With optB88-vdW//rev-vdW-DF2, we obtain for an adlayer of NH3 on Hf/N-terminated HfN(100) (1.03 nm² cell) (remark: not checked against measurements; the program warned about an electronic state) an average adsorption energy per adsorbate at a coverage of 1.0 nm⁻² (negative if bound) of -1.11 eV, an average adsorption energy per adsorbate at a coverage of 1.9 nm⁻² (negative if bound) of -1.12 eV, an average adsorption energy per adsorbate at a coverage of 2.9 nm⁻² (negative if bound) of -1.10 eV, an average adsorption energy per adsorbate at a coverage of 3.9 nm⁻² (negative if bound) of -1.10 eV, an average adsorption energy per adsorbate at a coverage of 4.9 nm⁻² (negative if bound) of -1.09 eV and an average adsorption energy per adsorbate at a coverage of 5.8 nm⁻² (negative if bound) of -1.07 eV.

Calculations on a near-interface N dangling bond back-bonded to two Si for Si$_4$O$_5$N$_2$ on Si(001) (4.6 Å into the amorphous Si4O5N2 from interface 2, total charge 0, reaction: N• + H2 → N-H + H) with HISS (remark: one path at one site in one model; not checked against measurements) yield a transition-state energy relative to the isolated neutral dangling bond and gas-phase H$_2$ of 0.38 eV, an energy change from the isolated neutral dangling bond and gaseous H$_2$ to the final state of -0.53 eV and a reaction energy from isolated reactants to isolated products of -0.53 eV.

Calculations on an O atom (bonded to 1 In, 2 Ga and 1 Zn at 1.89 to 2.22 Å) in InGaZnO$_4$ with an amorphous structure (defect-free, melt-quenched sample 8) with HSE06 on r2SCAN geometries (remark: such values missed their lab check; a learned potential made the glass) yield a ¹⁷O quadrupole coupling C_Q (eQV_zz/h) of 3.64 MHz.

Calculations on an O atom (bonded to 2 In and 1 Zn; to 3 In without the defect; 3.88 Å from the defect) at an O vacancy holding two H (charge +2; as one H on metal and a hydroxyl; the missing O was bonded to 1 In, 1 Ga and 2 Zn; nearest metals Zn at 1.7 Å, Ga at 2.0 Å, Zn at 2.1 Å, In at 3.0 Å and Ga at 3.4 Å) in amorphous In-Ga-Zn oxide (In:Ga:Zn = 3:1:2) with HSE06 on r2SCAN geometries (remark: such values missed their lab check; a learned potential made the glass; includes a lasting rearrangement of the glass) yield a ¹⁷O quadrupole coupling C_Q (eQV_zz/h) of 4.73 MHz.

With r2SCAN on HSE06 geometries, we obtain for the B-Fe pair (B$_{\mathrm{Si}}$–Fe$_{\mathrm{i}}$) in diamond cubic silicon (space group Fd$\bar{3}$m) (charge +1, spin 2, about Cs symmetry, nucleus: Si with 1 B at 2.10 Å and 3 Si at 2.39 Å, 4.27 Å from the atom with the most spin) an atomic spin population (Voronoi partitioning) of 0.025 electrons.

With transition-state theory on optB88-vdW//r2SCAN+rVV10, we obtain for the reaction O-H* + Hf(NEtMe)4 → O-Hf(NEtMe)3* + HNEtMe (Hf(NEtMe)4 = tetrakis(ethylmethylamido)hafnium) on methylated amorphous SiO$_2$ as a model for SiOCH, with 2.8 Si–CH$_3$ nm⁻² and 1.4 OH nm⁻² (lateral cell area 1.45 nm², under 10 Pa of gas) (remark: not checked against measurements; an upper limit; one patch of a glass that a learned potential made; the slab may have a lower form) an Arrhenius activation energy of the gaseous product's desorption step, 250 °C of 1.05 eV and a 250 °C desorption rate constant of the gaseous product, as log10(k/s⁻¹) of 7.4.

Calculations on gaseous GeCl(NEtMe) (name: chloro(ethylmethylamido)germanium) with ωB97M-V//ωB97X-D3(BJ) (remark: not checked against measurements) yield an electron affinity (adiabatic) of 0.53 eV.

Calculations on the third transition state in the aqueous cleavage of the Si-O bond of SiF2-O in the ring SiF2O(SiH2O)3 (a cluster model of SiO2) by HF (3 further explicit waters, etchant at 1 mol/L, associative path; at this point: H transfer) with ωB97M-V/SMD//B3LYP-D4 yield a WBI of the Si–O bond to the leaving group of 0.59, an intrinsic atomic orbital partial charge on the central silicon atom of 1.95 e and a leaving O atom charge (IAO) of -1.00 e.

With harmonic transition-state theory on RPBE//rev-vdW-DF2, we obtain for RuF4(ads) → RuF3(ads) + F(ads) on RuAl(100) (Al termination, C precoverage 7.4 nm⁻²) (1.07 nm² surface supercell) (remark: the surface itself rearranges; the layer rearranges into a lower form than its reference; the layer has a lower arrangement that the search missed; the search may have missed a lower arrangement of the layer; may be too fast, as any rise to the separated fragments isn't counted; further bonds break past the saddle) a log10 k$_b$ (s⁻¹ per site, unit coverages) at 300 °C of 8.3.

With RPBE + transition-state theory with r2SCAN vibrations, we obtain for hafnium disilicide (HfSi$_2$) (space group Cmcm) (stoichiometric compound) (remark: the same calculation in r2SCAN missed its lab check on diffusion in compounds; a lower path may exist) an E$_a$(Si, ∥ c, 300 °C) for net transport, non-tracer of 0.89 eV, a log₁₀(D$_c$ / cm² s⁻¹) for net Si transport at 100 °C (non-tracer) of -15.1, a log₁₀(D$_c$ / cm² s⁻¹) for net Si transport at 300 °C (non-tracer) of -10.9 and a log₁₀(D$_c$ / cm² s⁻¹) for net Si transport at 400 °C (non-tracer) of -9.8.

Calculations on dissociative electron attachment to gas-phase HNO$_3$ yielding HONO⁻ + O (parent molecule: nitric acid) with ωB97M-V//ωB97X-D3(BJ) (remark: not checked against measurements) yield a thermochemical threshold E$_{th}$(0 K) of 2.80 eV.

Calculations on an O atom (bonded to 1 In and 2 Ga; 3.88 Å from the defect) at an O vacancy holding one H (charge +1; as H on metal; the missing O was bonded to 1 In and 2 Ga; nearest metals Ga at 1.8 Å, In at 2.2 Å, Ga at 2.9 Å, Ga at 3.4 Å and Ga at 3.6 Å) in amorphous indium gallium zinc oxide with an atomic ratio of In:Ga:Zn = 2:3:1 with LAK on r2SCAN geometries (remark: such values missed their lab check; a learned potential made the glass; includes a lasting rearrangement of the glass) yield a ¹⁷O quadrupole coupling C_Q (eQV_zz/h) of 4.63 MHz.

Calculations on the reaction SiMe2(NMe2)2 → SiMe2(NMe2)* + NMe2* (dissociative adsorption) on unpassivated monoclinic HfO$_2$($\bar{1}$11) surface (surface supercell of 1.31 nm²) with RPBE//r2SCAN+rVV10 (remark: not checked against measurements) yield an E$_{ads}$ before reaction (negative = bound) of 0.53 eV, a reaction energy ΔE, separated reactants → product of 0.86 eV and a product energy referenced to the separated reactants, at the energetically preferred site found of -0.34 eV.

Calculations on the band of the Si-H stretch of SiH bonded to three C (2 modes per cell) at the reacting site before the step H* + H* → H2(g) (at two neighbouring atoms of a step's edge (Si-H and Si-H); with very narrow terraces) on H-capped, bilayer-stepped (000$\bar{1}$) surface of the 4H polytype of SiC (simulation cell of 2.6 nm²) with DFT (PBEsol) (remark: not checked against measurements; rough, from few k-points) yield a sum of the two in-plane components of the infrared intensity per cell of 500 km/mol.

With rev-vdW-DF2//r2SCAN+rVV10, we obtain for Si$_{0.5}$Ge$_{0.5}$(100)-(2×1), with one H on each dimer atom, after replacing 6.5 H per nm² by I (cell area 1.23 nm²) (remark: one random arrangement of the alloy; r2SCAN+rVV10 missed its lab check on level shifts) a vacuum level offset between the modified and unmodified surfaces (modified minus unmodified), referenced to the bulk-like region of the slab of 0.63 eV.

Calculations on the surface reaction CHNH$_2$_ads → NH$_2$_ads + CH_ads on Al$_3$Ta(110), Al termination with RPBE//rev-vdW-DF2 (remark: not checked against measurements) yield a reaction energy E$_{rxn}$, non-interacting separate adsorbates of -1.11 eV.